Simulation summary

1. SiH₃ on Ni-terminated δ-Ni₂Si(100) (b < a < c setting) with 2.9 CH₂CHCH₂ nm⁻² preadsorbed, 1.05 nm² cell: rev-vdW-DF2 (remark: the layer rearranges into a higher form than its reference, and a lower one may exist) shortest Si–Ni bond length between adsorbate and surface 2.24 Å, shortest H–Ni bond length between adsorbate and surface 1.63 Å, longest Si-H bond length in the adsorbate 1.67 Å
2. cyclo[C(CH2CH3)(SiCl2)CHCHCHCH] adsorbed on Ni/Si-terminated NiSi(010) (axes b < a < c): rev-vdW-DF2 shortest Si–Ni bond length between adsorbate and surface 2.23 Å, shortest Cl–Ni bond length between adsorbate and surface 2.52 Å, shortest C–Si bond length between adsorbate and surface 1.94 Å, shortest C–Ni bond length between adsorbate and surface 2.17 Å, length of the longest C-C bond within the adsorbed species 1.56 Å, d(C–Si) in the adsorbate 1.91 Å